## open-framework Si (Si24) (space group Cmcm)
HSE06 results
computed widest band gap in the vicinity of the Fermi level: 1.029 eV
computed highest occupied to lowest unoccupied eigenvalue gap: 1.029 eV
experimental value: band gap 1.3 eV (Si24, orthorhombic, direct, approximate value)